DFT results

With DFT (LDA), we obtain for monoclinic Hf<sub>2</sub>S<sub>6</sub>Zr in C2/m a hole effective mass (harmonic mean over directions) of 0.613 mₑ.

With DFT (LDA), we obtain for monoclinic KO<sub>12</sub>Rb<sub>3</sub>Ta<sub>4</sub> in Cm (remark: doubtful) a hole effective mass (harmonic mean over directions) of 5.629 mₑ.

Calculations on monoclinic SSe in P2 with DFT (LDA) yield a hole effective mass (harmonic mean over directions) of 0.253 mₑ.

With PBE+D3(BJ), we obtain for a sheet of WSSe in R3m (1 layer) a hole effective mass (harmonic mean over directions) of 0.472 mₑ.

Calculations on Cs3HF2 in Immm with DFT (LDA) (remark: doubtful) yield a hole effective mass (harmonic mean over directions) of 1.432 mₑ.

With DFT (LDA), we obtain for a nanosheet of monoclinic S<sub>6</sub>Sn<sub>2</sub>Ti in C2/m (2 ML) a hole effective mass (harmonic mean over directions) of 0.321 mₑ.

Calculations on orthorhombic La<sub>4</sub>O<sub>8</sub>PbSr in Amm2 with DFT (r2SCAN) yield a hole effective mass (harmonic mean over directions) of 2.461 mₑ.

With DFT (LDA), we obtain for a nanosheet of Mo<sub>4</sub>SSe<sub>4</sub>Te<sub>3</sub> a hole effective mass (harmonic mean over directions) of 0.679 mₑ.

With PBEsol+D3(BJ), we obtain for Al2GaAs3 in Cc a hole effective mass (harmonic mean over directions) of 0.188 mₑ.

Calculations on Cd6SeSTe4 in P3 with GLLB-SC yield a hole effective mass (harmonic mean over directions) of 0.243 mₑ.

Calculations on monoclinic CdMg<sub>2</sub>O<sub>6</sub>Zn<sub>3</sub> in Cm with DFT-PBE yield a hole effective mass (harmonic mean over directions) of 0.636 mₑ.

Calculations on Hf3TiO8 in Immm with DFT-PBE yield a hole effective mass (harmonic mean over directions) of 2.049 mₑ.

Calculations on orthorhombic GeO<sub>8</sub>SiTi<sub>2</sub> in Immm with DFT-PBEsol yield a hole effective mass (harmonic mean over directions) of 1.704 mₑ, a shear modulus (VRH average) of 132.8 GPa, an E<sub>Hill</sub> of 336.5 GPa, a highest zone-center phonon frequency of the computed cell of 824.4 cm^-1, a ΔE<sub>mix</sub> vs. Cmmm TiGeO<sub>4</sub> and Cmmm TiSiO<sub>4</sub> of 2.520 meV per atom and a Poisson's ratio from the Hill-averaged bulk and shear moduli of 0.266.

With DFT-PBEsol, we obtain for monoclinic GeMgO<sub>3</sub> in C2/m a hole effective mass (harmonic mean over directions) of 2.878 mₑ, a shear modulus (VRH average) of 71.06 GPa, an E<sub>Hill</sub> of 179.8 GPa, a highest zone-center phonon frequency of the computed cell of 825.4 cm^-1, a Poisson's ratio from the Hill-averaged bulk and shear moduli of 0.265 and a v<sub>L</sub> (polycrystal) of 7.086 km/s. When GeMgO3 (ilmenite structure, R-3) is measured, the longitudinal speed of sound is 7.97 km/s (polycrystal).

Calculations on a nanosheet of 4H-S<sub>2</sub>Sn (3 ML) with DFT (LDA) yield a hole effective mass (harmonic mean over directions) of 1.744 mₑ.

Calculations on monoclinic AlN<sub>7</sub>Sc<sub>4</sub>Y<sub>2</sub> in C2/m with DFT-PBE (remark: doubtful: the gap is so narrow that the bands may be inverted) yield a hole effective mass (harmonic mean over directions) of 0.384 mₑ.

With DFT-PBEsol, we obtain for monoclinic Ge<sub>3</sub>Mg<sub>2</sub>O<sub>8</sub> in C2/m a hole effective mass (harmonic mean over directions) of 2.697 mₑ.

With DFT-PBEsol, we obtain for HfZr2TiO8 in C222 (remark: doubtful) a hole effective mass (harmonic mean over directions) of 2.764 mₑ.

Calculations on rhombohedral Ga<sub>2</sub>S<sub>4</sub>Zn in R-3m with DFT (LDA) yield a hole effective mass (harmonic mean over directions) of 0.804 mₑ.

Calculations on GeBiSbTe4 in R3m with r2SCAN+rVV10 yield a hole effective mass (harmonic mean over directions) of 0.060 mₑ.

With AM05, we obtain for monoclinic N<sub>2</sub>O<sub>3</sub>Rb<sub>2</sub>S<sub>2</sub>Se in Pm (remark: doubtful) a hole effective mass (harmonic mean over directions) of 2.262 mₑ.

Calculations on monoclinic Ga<sub>4</sub>In<sub>4</sub>S<sub>3</sub>Se<sub>5</sub> in Pm with DFT (LDA) yield a hole effective mass (harmonic mean over directions) of 0.166 mₑ.

With DFT-PBE, we obtain for Ba2SO5 in C2/m (remark: doubtful) a hole effective mass (harmonic mean over directions) of 3.279 mₑ.

Calculations on orthorhombic O<sub>6</sub>Pb<sub>2</sub>TiZr in Amm2 with DFT (r2SCAN) yield a hole effective mass (harmonic mean over directions) of 0.587 mₑ.

Calculations on a nanosheet of monoclinic S<sub>3</sub>SeSn<sub>2</sub> in Cm (2 ML) with r2SCAN+D3(BJ) yield a hole effective mass (harmonic mean over directions) of 0.472 mₑ.

With DFT (r2SCAN), we obtain for tetragonal BrCl<sub>5</sub>Cs<sub>2</sub>Pb<sub>2</sub> in I4/mmm a hole effective mass (harmonic mean over directions) of 0.211 mₑ.

Calculations on rhombohedral KLiNbO<sub>6</sub>Ta in R3 with DFT (r2SCAN) (remark: doubtful) yield a hole effective mass (harmonic mean over directions) of 1.982 mₑ.

Calculations on rhombohedral ordered InAl<sub>0.5</sub>Ga<sub>0.5</sub>O<sub>3</sub> in R3 with DFT (LDA) (remark: doubtful) yield a hole effective mass (harmonic mean over directions) of 1.941 mₑ.

Calculations on BaPbCaWO6 in I-4 with DFT-PBEsol yield a hole effective mass (harmonic mean over directions) of 1.333 mₑ and a highest zone-center phonon frequency of the computed cell of 806.9 cm^-1.

With DFT (LDA), we obtain for Si3Ge9N16 in P1 (remark: doubtful) a hole effective mass (harmonic mean over directions) of 1.468 mₑ.

With DFT-PBEsol, we obtain for monoclinic O<sub>4</sub>SiTi in P2 (remark: doubtful) a hole effective mass (harmonic mean over directions) of 2.250 mₑ.

Calculations on a nanosheet of rhombohedral S<sub>3</sub>Sb<sub>2</sub> in R-3m (1L) with r2SCAN+D3(BJ) yield a hole effective mass (harmonic mean over directions) of 0.796 mₑ.